According to DFT (PBEsol), NaAc2FeS6 in Fm-3m has an elastic constant C44 of 2.96 GPa, a largest spin moment on one atom of 1.874 μB and a Poisson's ratio (Hill average) of 0.437.
At the DFT (PBEsol) level, Sn4Cu2VZr in P4mm (lattice fixed to that of ZrVCu2Ge4) shows a mean distance to the nearest neighbour of 2.554 Å and a mean distance from the Sn site to its first shell of neighbours of 2.698 Å.
According to RS-DDH, Bi4PbSrO8 in Cm (lattice fixed to that of BaSrBi4O8) has a computed smallest direct gap of 3.630 eV.
At the DFT-LDA level, InTi2Ge in P4/mmm (remark: doubtful: it includes the strain energy of another functional's geometry) shows a formation energy of -0.41 eV per atom.
At the HSE12s+SOC level, SnRu2La2Si in P4mm shows a volume of 23.2 Å³ per atom.
According to hybrid DFT (HSE06), Ca2B2SiO7 in P-42_1m (+1% uniaxial strain parallel to [100]) has a computed band gap of 7.64 eV.
At the DFT (r2SCAN) level, LuHBrI in P-3m1 (P-3m1-ordered, unlike-pair fraction 25%) shows a computed band gap of 3.51 eV.
According to MS-B86bl, SnPtTi in P6_3/mmc has a density of states within about 0.2 eV of the Fermi level of 0.773 states/eV per atom.
At the DFT (PBEsol) level, hexagonal TaB2 (lattice fixed to that of MoB2) shows an elastic Debye temperature of 688.4 K. Experimentally, unstrained TaB2 (P6/mmm) has a Debye temperature of 452 K (calorimetric, low-temperature heat capacity).
At the PET-OMat-S (machine-learned potential) level, Mo3Nb2Ta in I4/mmm (I4/mmm-ordered, unlike-pair fraction 56%) shows a formation energy of -0.12 eV per atom.
At the DFT (r2SCAN) level, Au5SbS4 in P-1 shows a density of states within about 0.2 eV of the Fermi level of 0.048 states/eV per atom.
According to DFT (PBEsol), Sn3Pu in Pm-3m (remark: not the ground state) has a formation energy of -0.52 eV per atom.
According to DFT (PBEsol), GeSi4C2 in R3m has a computed band gap of 0.00 eV.
At the DFT (PBEsol) level, MnHg3Se4 in P-43m (no spin) shows a lattice constant a of 5.997 Å, a density of 7.490 g/cm³ and a mean distance to the nearest neighbour of 2.419 Å.
At the DFT (PBEsol) level, Mg2Zn2S3Te in R3m shows a hole mass (harmonic mean over directions) of 0.369 m_e.
At the r²SCAN+rVV10 level, PdTiTe4 in Cm shows a density of 6.889 g/cm³, a mean distance to the nearest neighbour of 2.684 Å, a lattice constant a of 13.85 Å, a lattice constant b of 3.880 Å, a lattice constant c of 6.499 Å and a β of the conventional cell of 113.4 °.